DFT results

We ran r2SCAN shifted to the HSE06 gap on AlBa₂O₃F (space group P4/nmm, tetragonal) and found that its n(E ⊥ c) at 589 nm is 1.84 and its refractive index along the c axis at 589 nm is 1.85.
When CaV₂O₁₀P₂ (space group Fdd2, orthorhombic) is calculated with r2SCAN+U shifted to the HSE06 gap, the refractive index n along [100] at λ = 589 nm is 2.04, the real part of the refractive index for E ∥ b at 589 nm is 1.85 and the refractive index along the c axis at 589 nm is 1.93.
We ran r2SCAN shifted to the HSE06 gap on K5MnH8 (space group Cmmm) and found that its refractive index n along [100] at λ = 589 nm is 1.57, its real part of the refractive index for E ∥ b at 589 nm is 1.58 and its refractive index along the c axis at 589 nm is 1.58.
We ran r2SCAN+rVV10 shifted to the HSE06 gap on Cs₂TeBr₂F₄ (space group I4/mmm, tetragonal) and found that its n(E ⊥ c) at 589 nm is 1.64 and its refractive index along the c axis at 589 nm is 2.33.
We ran r2SCAN+rVV10 shifted to the HSE06 gap on CH₄AgClN₂S (space group Pbca, orthorhombic) and found that its refractive index n along [100] at λ = 589 nm is 1.85, its real part of the refractive index for E ∥ b at 589 nm is 2.06 and its refractive index along the c axis at 589 nm is 2.04.
When MnLi₂Ge₃O₈ (space group R3̄m, rhombohedral) is calculated with r2SCAN+U shifted to the HSE06 gap, the n(E ⊥ c) at 589 nm is 1.83 and the refractive index along the c axis at 589 nm is 1.82.
We ran r2SCAN+rVV10 shifted to the HSE06 gap on C₉H₁₈O₅ (space group P2₁, monoclinic) and found that its real part of the refractive index for E ∥ b at 589 nm is 1.61, its 589 nm refractive index for polarization 38° off the c-axis is 1.62 and its refractive index for 589 nm light polarised at an angle of 39° to the a-axis is 1.63.
When C14H10Cl2O2 (space group P-1) is calculated with r2SCAN+rVV10 shifted to the HSE06 gap, the 589 nm refractive index for polarization 37° off the c-axis is 1.62, the refractive index at 589 nm for light polarized at 30° to b is 1.93 and the refractive index for 589 nm light polarised at an angle of 26° to the a-axis is 2.02.
We ran r2SCAN+rVV10 shifted to the HSE06 gap on ScNa₃Sb₂Se₆ (space group C2/m, monoclinic) and found that its index of refraction at 589 nm for light polarized perpendicular to the ab-plane is 3.21, its refractive index n along [100] at λ = 589 nm is 4.75 and its real part of the refractive index for E ∥ b at 589 nm is 4.77.
When Al₂Sr₅Sb₆ (space group Pnma, orthorhombic) is calculated with r2SCAN+rVV10 shifted to the HSE06 gap, the refractive index n along [100] at λ = 589 nm is 4.12, the real part of the refractive index for E ∥ b at 589 nm is 3.84 and the refractive index along the c axis at 589 nm is 4.60.
We ran r2SCAN shifted to the HSE06 gap on PuPd₂O₆ (space group P3̄1m, trigonal) and found that its n(E ⊥ c) at 589 nm is 3.06 and its refractive index along the c axis at 589 nm is 3.09.
We ran r2SCAN shifted to the HSE06 gap on NpK₃Cs₂O₆ (space group C2/m, monoclinic) and found that its 589 nm refractive index for polarization 25° off the c-axis is 1.83, its refractive index for 589 nm light polarised at an angle of 48° to the a-axis is 1.84 and its real part of the refractive index for E ∥ b at 589 nm is 1.84.
We ran r2SCAN shifted to the HSE06 gap on Al₄CeC₄ (space group I4/m, tetragonal) and found that its n(E ⊥ c) at 589 nm is 3.62 and its refractive index along the c axis at 589 nm is 3.54.
When GdCsO₂ (space group P6₃/mmc, hexagonal) is calculated with r2SCAN shifted to the HSE06 gap, the n(E ⊥ c) at 589 nm is 2.00 and the refractive index along the c axis at 589 nm is 1.95.
We ran r2SCAN+rVV10 shifted to the HSE06 gap on AuCdNaTe₂ (space group Pccm, orthorhombic) and found that its refractive index n along [100] at λ = 589 nm is 2.98, its real part of the refractive index for E ∥ b at 589 nm is 3.45 and its refractive index along the c axis at 589 nm is 2.89.
We ran r2SCAN shifted to the HSE06 gap on Hg₂VO₇P (space group Cm, monoclinic) and found that its refractive index for 589 nm light polarised at an angle of 27° to the a-axis is 2.02, its real part of the refractive index for E ∥ b at 589 nm is 2.15 and its 589 nm refractive index for polarization 40° off the c-axis is 2.16.
When RuPtYBa₃O₉ (space group C2/m, monoclinic) is calculated with r2SCAN shifted to the HSE06 gap, the real part of the refractive index for E ∥ b at 589 nm is 2.38, the refractive index for 589 nm light polarised at an angle of 6° to the a-axis is 2.42 and the refractive index (589 nm, nearly ⊥ ab plane) is 3.16.
When MgICl (space group C2/m) is calculated with r2SCAN+rVV10 shifted to the HSE06 gap, the refractive index for 589 nm light polarised at an angle of 25° to the a-axis is 1.93, the 589 nm refractive index for polarization 45° off the c-axis is 1.95 and the real part of the refractive index for E ∥ b at 589 nm is 1.97.
We ran r2SCAN+rVV10 shifted to the HSE06 gap on PaTlK₂Te₄ (space group P2/m, monoclinic) and found that its refractive index (589 nm, nearly ⊥ bc plane) is 2.68, its real part of the refractive index for E ∥ b at 589 nm is 3.45 and its 589 nm refractive index for polarization 8° off the c-axis is 3.55.
We ran r2SCAN shifted to the HSE06 gap on CdBa₃Si₂O₈ (space group P3̄m1, trigonal) and found that its n(E ⊥ c) at 589 nm is 1.81 and its refractive index along the c axis at 589 nm is 1.85.
When PbFe3O(PO4)3 (space group P21/m) is calculated with r2SCAN+U shifted to the HSE06 gap, the 589 nm refractive index for polarization 10° off the c-axis is 1.94, the refractive index (589 nm, nearly ⊥ bc plane) is 1.96 and the real part of the refractive index for E ∥ b at 589 nm is 1.98.
When GeBr₂ (space group Cmce, orthorhombic) is calculated with r2SCAN+rVV10 shifted to the HSE06 gap, the refractive index n along [100] at λ = 589 nm is 2.63, the real part of the refractive index for E ∥ b at 589 nm is 2.59 and the refractive index along the c axis at 589 nm is 2.50.
We ran r2SCAN shifted to the HSE06 gap on Ag₄SF (space group P1̄, triclinic) and found that its refractive index at 589 nm for light polarized at 53° to b is 2.13, its 589 nm refractive index for polarization 22° off the c-axis is 3.81 and its refractive index for 589 nm light polarised at an angle of 30° to the a-axis is 4.12.
We ran r2SCAN shifted to the HSE06 gap on Mg₃CaGeN₄ (space group Cm, monoclinic) and found that its refractive index for 589 nm light polarised at an angle of 13° to the a-axis is 2.25, its 589 nm refractive index for polarization 55° off the c-axis is 2.29 and its real part of the refractive index for E ∥ b at 589 nm is 2.30.